At the HSE06 level, Ba3As2P4N8O6 [P-1] (-1.2% uniaxial strain along [001]) shows a mean atomic volume of 13.7 Å3/atom.